First-principles data

MGGAC run on NiTeS in P3m1, sheet, 2 layers (remark: doubtful) finished: work function = 4.65 eV
DFT-PBEsol run on Mg2Pd in I4/mcm, (101) surface, 10.5 Å film finished: surface energy = 1.14 J/m²
DFT-PBEsol run on Ca3Bi3As2PS3 in Cm, monoclinic finished: formation energy = -0.95 eV per atom
optB88-vdW run on LaRhGa5 in P4/mmm, tetragonal, Zn_Ga (12-fold site), 1 in 20 (remark: doubtful: it includes the strain energy of another functional's geometry) finished: substitution energy = 0.25 eV
hybrid DFT (HSE06) run on TiAuIn in Cmcm, orthorhombic finished: volume = 18.4 Å³ per atom
DFT (r2SCAN) run on Pb5SnSe6 in P-3m1, trigonal, neutral v_Pb (site 2 of 3), 36-atom cell (remark: doubtful: the moment doesn't fit the electron count, so bands are partly filled on this k-mesh) finished: net spin moment of the cell = 1.779 μB, largest spin moment on one atom = 0.107 μB
hybrid DFT (HSE06) run on ordered Cd0.8Hg0.2S0.2Te0.8 in R3m, rhombohedral, (11-20) facet, 4.5 Å film finished: theoretical smallest direct gap = 2.587 eV
MACE-MPA-0 (machine-learned potential) run on Zr2PbC MAX phase, neutral v_Pb, 32-atom cell, from the pure elements finished: formation energy = 1.56 eV
MACE-MPA-0 (machine-learned potential) run on spinel CdAl2O4 in Fd-3m, cubic finished: bulk modulus = 166 GPa
DFT (r2SCAN) run on Zn3S2Se in P3m1, trigonal, (11-20) facet, 5.8 Å film finished: electron affinity = 3.41 eV
DFT-PBEsol run on GeSi7C7Sn in P3m1, trigonal, Ga_Si (site 4 of 7), 1 in 21 (remark: doubtful: the cell isn't fully relaxed) finished: density of states within about 0.4 eV of the Fermi level = 0.126 states/eV per atom
vdW-DF3-opt1 run on Ti2GaC MAX phase in P63/mmc, hexagonal, B_C, 1 in 8 finished: substitution energy = 1.56 eV
DFT-PBEsol run on ordered InP0.125As0.875 in Cm, monoclinic, Se_As (site 4 of 7), 1 in 21 (remark: doubtful) finished: substitution energy = -0.21 eV
DFT (r2SCAN) run on Ta3Mo2Rh in P4/mmm, Fe substituting for Mo, 1 in 8 finished: density of states within about 0.4 eV of the Fermi level = 0.613 states/eV per atom, spin polarisation near the Fermi level = 4.74 %, net spin moment of the cell = 1.011 μB, largest spin moment on one atom = 1.719 μB
HISS run on ordered Sr0.5Ca0.5IrSi in P4mm, tetragonal finished: density of states within about 0.4 eV of the Fermi level = 0.368 states/eV per atom
SCAN+rVV10 run on Sr2TeSeV4O16 in C2/m, monoclinic finished: mean electron effective mass = 1.15 electron masses
DFT-PBEsol run on Ca2CrNbO6 in P21/c, monoclinic, (010) facet, 11.0 Å film (remark: not the ground state) finished: surface energy = 1.41 J/m²
DFT-PBEsol run on Nb2Au3 in I4/mmm, tetragonal, (110) facet, 4.1 Å film finished: work function = 4.55 eV
DFT-PBEsol run on Cs2RbAg3As2 in R-3m, rhombohedral finished: formation energy = -0.31 eV per atom
DFT (r2SCAN) run on Cu2ZnSnSe4 in I-42m, tetragonal, Te_Cu, 1 in 8 finished: lattice constant a = 5.745 Å, lattice constant c = 11.52 Å, mean distance from the doped site to its 4 nearest neighbours = 2.871 Å, change in volume per atom = 2.728 %
DFT-PBEsol run on ordered BaSe1.5S0.5 in P1, triclinic, P_Se (site 2 of 3), 1 in 18 finished: net spin moment of the cell = 1 μB, largest spin moment on one atom = 0.256 μB
hybrid DFT (HSE06) run on KMnO4, (001) slab, about 11 Å thick, with S for the outermost O finished: electron affinity = 5.36 eV
HISS run on MnS2O6F2 in P-3, trigonal, two-dimensional (2D) nanosheet, 2 layers finished: ionization potential = 8.69 eV
DFT-PBEsol run on Ba4As in R-3m, rhombohedral, Sr_Ba (12-fold site), 1 in 28 finished: density of states within about 0.4 eV of the Fermi level = 1.358 states/eV per atom
r²SCAN+D3(BJ) run on MgCd2SeTe2 in P3m1, trigonal, Cl_Te (site 4 of 4), 1 in 12 finished: theoretical widest gap near the Fermi level = 0.895 eV, theoretical gap between filled and empty levels = 0.000 eV
DFT-PBEsol run on SrNi2ZnF8 in Cmmm, orthorhombic, O_F (next to 2 Ni and 1 Zn), 1 in 32 finished: substitution energy = 2.04 eV
PET-MAD-S 1.6 (machine-learned potential) run on Hf2TiVTa4Ge4 in Amm2, orthorhombic finished: formation energy = -0.47 eV per atom
SCAN+rVV10 run on Mg2Ag5Cu in Pbam finished: density of states within about 0.4 eV of the Fermi level = 0.275 states/eV per atom
WC run on β-Mn-type Mo3Al2C, Ni_Al, 1 in 8 finished: density of states within about 0.4 eV of the Fermi level = 0.630 states/eV per atom
vdW-DF2 run on NiCu2Al in I4/mmm, tetragonal, (100) facet, 7.0 Å film finished: work function = 4.81 eV
DFT (r2SCAN) run on YAgSSe in P21, monoclinic finished: volume = 23.2 Å³ per atom
DFT (r2SCAN) run on V3Mo2Ru in Cmmm, orthorhombic, (010) facet, 12.8 Å film finished: work function = 4.51 eV